[GGA-PBEsol] Ba₃MgAg₂ (space group P4/mmm), (110)-oriented surface, 5.7 Å thin film: density of states N(E) averaged over approximately E_F ± 0.2 eV = 0.889 states/eV per atom
[r²SCAN] ScHfN₂ (space group R3̄m), (112̄0)-oriented surface, 4.8 Å thin film: density of states N(E) averaged over approximately E_F ± 0.2 eV = 0.542 states/eV per atom
[r²SCAN] Ti₂ZnAl₃ (space group P6₃/mmc), (101̄0)-oriented surface, 4.4 Å thin film: density of states N(E) averaged over approximately E_F ± 0.2 eV = 0.704 states/eV per atom
[GGA-PBEsol] inverse Heusler Fe₂NiGa, (110)-oriented surface, 4.0 Å thin film (remark: doubtful): density of states N(E) averaged over approximately E_F ± 0.2 eV = 1.048 states/eV per atom, DOS spin polarization near E_F = -45.77 %
[SOGGA] Ca₃La₄ (space group I4/mmm), (101)-oriented surface, 7.4 Å thin film (remark: doubtful): density of states N(E) averaged over approximately E_F ± 0.2 eV = 1.706 states/eV per atom
[r²SCAN] FrVTe₂ (space group C2/c), (001)-oriented surface, 11.3 Å thin film: density of states N(E) averaged over approximately E_F ± 0.2 eV = 0.336 states/eV per atom, DOS spin polarization near E_F = 100 %, largest local magnetic moment (spin contribution) = 2.214 Bohr magnetons
[HSE] SrMgGa₄ (space group P6̄m2), (112̄0)-oriented surface, 4.4 Å thin film (remark: doubtful): density of states N(E) averaged over approximately E_F ± 0.2 eV = 0.470 states/eV per atom
[GGA-PBEsol] BaCd, (110) slab, around 9 angstroms thick, outermost barium swapped out for strontium: density of states N(E) averaged over approximately E_F ± 0.2 eV = 0.844 states/eV per atom
[HSE] Ca2NiCuSn4 (space group Amm2), (010) surface, 6.5 Å film: density of states N(E) averaged over approximately E_F ± 0.2 eV = 0.414 states/eV per atom
[rev-vdW-DF2] CuAl₈ (space group I4/mmm), (110)-oriented surface, 11.9 Å thin film: density of states N(E) averaged over approximately E_F ± 0.2 eV = 0.369 states/eV per atom
[r²SCAN] Mg₁₃Mn (space group C2/m), (110)-oriented surface, 14.2 Å thin film (remark: not the ground state): density of states N(E) averaged over approximately E_F ± 0.2 eV = 0.458 states/eV per atom, largest local magnetic moment (spin contribution) = 3.886 Bohr magnetons
[r²SCAN] Zr4RhGa (space group I422), (100) surface, 9.9 Å film: density of states N(E) averaged over approximately E_F ± 0.2 eV = 0.957 states/eV per atom
[DFT-LDA] Mo₂CrRuN₄ (space group P3m1), (112̄0)-oriented surface, 4.2 Å thin film: density of states N(E) averaged over approximately E_F ± 0.2 eV = 0.631 states/eV per atom
[r²SCAN] YSc₂Pd₄In (space group R3̄m): density of states N(E) averaged over approximately E_F ± 0.2 eV = 0.522 states/eV per atom
[DFT-LDA] LaNiCuGa (space group R3m): density of states N(E) averaged over approximately E_F ± 0.2 eV = 0.715 states/eV per atom, Fermi-surface average of v_F = 3.837 10⁵ m/s
[r²SCAN+rVV10] VCr₅ (space group Cmmm), (010)-oriented surface, 6.0 Å thin film: density of states N(E) averaged over approximately E_F ± 0.2 eV = 1.125 states/eV per atom